{"compound": "copper iridium aluminum oxide Cu7IrAl8O16", "space_group": "C2/m", "system": "pair in the close arrangement", "method": "Hartree-Fock", "remark": "doubtful: the cells may be in different spin or electronic states, so their differences needn't come from the stated change", "largest spin moment on one atom [μB]": 0.930}
{"compound": "delafossite copper gallium oxide", "space_group": "R-3m", "system": "Zr_Cu center, x_Zr = 25%", "method": "HSE06", "remark": "doubtful: differences from other cells or methods may come from unequal k-meshes, smearings or other settings", "largest spin moment on one atom [μB]": 0.791}
{"compound": "tritin tetroxide", "space_group": "P21/c", "system": "Ga_Sn center (3-fold site), site fraction 1/12", "method": "LDA", "remark": "doubtful: differences from other cells or methods may come from unequal k-meshes, smearings or other settings", "largest spin moment on one atom [μB]": 0.594}
{"compound": "gadolinium titanate", "space_group": "Fd-3m", "method": "r2SCAN", "largest spin moment on one atom [μB]": 6.896, "experiment": "ordered moment = 1.9 μB (pyrochlore, for Gd, 0.25 K, less ordered Gd sublattice (1/4 of sites), 4-k model, neutron diffraction)"}